Computed values

Q: What does r²SCAN+U and HSE06 give for CeZrF$_7$ (No. 4) (remark: signs depend on the cell's orientation)?
A: The piezoelectric coefficient e34 is -0.01 C/m2 and the piezoelectric coefficient e36 is 0.07 C/m2.

Task: estimate the r²SCAN+U result for O3-NaVS2 (R-3m) (remark: without LO-TO splitting).
Answer: highest phonon wavenumber at q = 0 (without LO–TO splitting) 339 cm^-1

Task: estimate the HSE06 with spin–orbit coupling result for hole carriers in Cs$_5$Nb$_2$S$_4$Cl$_9$ (No. 71).
Answer: maximum S²σ/τ at 300 K 8.4 ×10¹⁰ W/(m K² s), maximum S²σ/τ at 600 K 10 ×10¹⁰ W/(m K² s) and maximum S²σ/τ at 900 K 10 ×10¹⁰ W/(m K² s)

Task: estimate the r²SCAN+rVV10 result for tellurium disulfide (No. 5) (at 300 kelvin).
Answer: phonon thermal conductivity 2.4 W/mK, lattice thermal conductivity κ$_{pure}$ of isotopically pure material 2.4 W/mK, lattice thermal conductivity including grain-boundary scattering (100 nm grains) 1.8 W/mK, phonon thermal diffusivity 1.7 mm²/s, C$_V$/V 1.42 MJ/(m³ K) and heat-capacity-weighted anharmonic linewidth-to-frequency ratio in percent 2.9

Q: What does r²SCAN+U give for MgInTiS$_4$ (No. 74) (remark: without LO-TO splitting)?
A: The highest phonon wavenumber at q = 0 (without LO–TO splitting) is 367 cm^-1.

Q: What does r²SCAN+U give for NiPO4 (Pnma)?
A: The mean atomic volume is 10.5 A^3/atom.

Task: estimate the r²SCAN+U result for nickel tungstate (No. 12) (at 600 kelvin).
Answer: upper cut-off frequency enclosing 50% of the integrated spectral thermal conductivity κ(ω) for 100 nm grains 61 cm^-1 and upper cut-off frequency enclosing 90% of the integrated spectral thermal conductivity κ(ω) for 100 nm grains 235 cm^-1

Q: What does r²SCAN+rVV10 give for Ba$_3$Te$_2$Se (No. 164) (at 300 kelvin)?
A: The phonon frequency at which cumulative κ$_{lat}$ reaches 50% of the total is 50 cm^-1 and the phonon frequency at which cumulative κ$_{lat}$ reaches 90% of the total is 85 cm^-1.